Computed values

We ran r²SCAN+D4 on Bi₂Ga₅ in R3̄m and found that its maximum directional plasma frequency ω_p,max is 9.01 eV, its resistivity–MFP product is 9.4 10⁻¹⁶ Ω m², its resistivity times electron mean free path along the axis where the product is smallest is 7.2 10⁻¹⁶ Ω m² and its ρ_0λ along the worst transport axis is 24.0 10⁻¹⁶ Ω m².
When Ga₁₆Au₉Cs in P4/mmm is calculated with r²SCAN+rVV10, the maximum directional plasma frequency ω_p,max is 5.93 eV and the largest minus smallest principal plasma frequency is 4.03 eV.
We ran r2SCAN meta-GGA on NiP in P63/mmc and found that its maximum directional plasma frequency ω_p,max is 6.83 eV, its resistivity–MFP product is 9.3 10⁻¹⁶ Ω m², its resistivity times electron mean free path along the axis where the product is smallest is 8.3 10⁻¹⁶ Ω m², its ρ_0λ along the worst transport axis is 9.9 10⁻¹⁶ Ω m², its rms group velocity of electrons at the Fermi energy is 7.64 10⁵ m/s and its unscreened plasma frequency along c is 6.83 eV.
We ran r²SCAN+rVV10 on CsSr2As in R-3m and found that its maximum directional plasma frequency ω_p,max is 2.33 eV.
We ran r²SCAN+rVV10 on Ca2TiNbO6 in P21/c and found that its maximum directional plasma frequency ω_p,max is 3.32 eV.
We ran r²SCAN+rVV10 on Nb3O5F4 in C2/m and found that its maximum directional plasma frequency ω_p,max is 3.35 eV.
We ran r²SCAN+D4 on Bi₃Se₄ in R3̄m and found that its maximum directional plasma frequency ω_p,max is 3.51 eV, its resistivity–MFP product is 31.4 10⁻¹⁶ Ω m², its resistivity times electron mean free path along the axis where the product is smallest is 24.9 10⁻¹⁶ Ω m² and its ρ_0λ along the worst transport axis is 65.5 10⁻¹⁶ Ω m².
When PtTe₂ in P3̄m1 is calculated with r²SCAN+D4, the maximum directional plasma frequency ω_p,max is 4.03 eV, the resistivity–MFP product is 20.6 10⁻¹⁶ Ω m², the resistivity times electron mean free path along the axis where the product is smallest is 20.1 10⁻¹⁶ Ω m², the ρ_0λ along the worst transport axis is 20.8 10⁻¹⁶ Ω m² and the average in-plane plasma frequency is 4.03 eV.